Simulation summary

C solute at the (112̄3)[11̄00] symmetrical tilt grain boundary in hcp Ru, most favorable interstitial site, 1 solute per 0.83 nm² of boundary by r2SCAN (remark: this method missed its lab check) => segregation energy from an interstitial site in bulk Ru (negative if bound) -1.21 eV
interfacial B at coincident Ru(0001)/low-quartz SiO₂(0001) (O-terminated), areal solute density 1/0.82 nm⁻², commensurate 13:4 surface cells, θ = 13.9°, ε(SiO₂) = -0.9%, -0.9% by RPBE (remark: not checked against measurements; an idealized interface, with no sites tried inside the SiO2) => segregation energy from an interstitial site in bulk Ru (negative if bound) (most stable site) -2.57 eV
H at the coincidence-site interface joining Ru(0001) to TiN(001), areal solute density 1/1.01 nm⁻², commensurate 16:11 surface cells, θ = 4.3°, ε(TiN) = 3.1%, -0.2% by r2SCAN (remark: not checked against measurements; an idealized interface, with no sites tried inside the TiN) => segregation energy from an interstitial site in bulk Ru (negative if bound) (most stable site) -0.14 eV
O at the coincidence interface of Ru(0001) with Ti(0001), most stable interstitial site, one solute atom per 1.01 nm², matched at 16:13 surface cells, rotated by 13.9°, Ti strained by 2.2% and 2.2% by r2SCAN (remark: not checked against measurements; an idealized interface, with no sites tried inside the Ti; a lower structure may exist) => segregation energy from an interstitial site in bulk Ru (negative if bound) -6.03 eV
C segregated to the coincidence interface between Ru(0001) and N-terminated wurtzite AlN(0001̄), areal solute density 1/0.76 nm⁻², commensurate 4:3 surface cells, θ = 30°, ε(AlN) = 0.5%, 0.5% by PBEsol (remark: not checked against measurements; an idealized interface, with no sites tried inside the AlN) => segregation energy from an interstitial site in bulk Ru (negative if bound) (most stable site) -0.59 eV
N at the coincidence interface of Ru(0001) with β-Si3N4(0001), one solute atom per 1.58 nm², matched at 25:3 surface cells, rotated by 30°, Si3N4 strained by 2.6% and 2.6% by RPBE (remark: not checked against measurements; an idealized interface, with no sites tried inside the Si3N4) => segregation energy from an interstitial site in bulk Ru (negative if bound) (most stable site) -2.19 eV
interfacial B at coincident Ru(0001)/TaN(0001) (WC type, Ta-terminated), solute replacing Ru, d = 1.2 Å from the interface plane, solute density 1/1.01 nm⁻², coincidence cell 16:13, twist 13.9°, ε(TaN) = 2.2%, 2.2% by r2SCAN (remark: not checked against measurements; an idealized interface, with no sites tried inside the TaN) => segregation energy from an interstitial site in bulk Ru (negative if bound) -0.77 eV
B at the coincidence interface of Ru(0001) with Al-terminated α-Al2O3(0001), most stable interstitial site, one solute atom per 0.76 nm², matched at 3:1 surface cells, rotated by 30°, Al2O3 strained by -1.6% and -1.6% by r2SCAN (remark: not checked against measurements; an idealized interface, with no sites tried inside the Al2O3; the cell's two interfaces act on each other across the thin layer; a lower structure may exist) => segregation energy from an interstitial site in bulk Ru (negative if bound) -0.22 eV
interfacial C at coincident Ru(0001)/3C-SiC(111) (Si-terminated), lowest-energy interstitial site, 1 solute per 0.76 nm², 4:3 surface-cell coincidence, twist 30°, SiC strain 1.4% and 1.4% by r2SCAN (remark: not checked against measurements; an idealized interface, with no sites tried inside the SiC) => segregation energy from an interstitial site in bulk Ru (negative if bound) -0.64 eV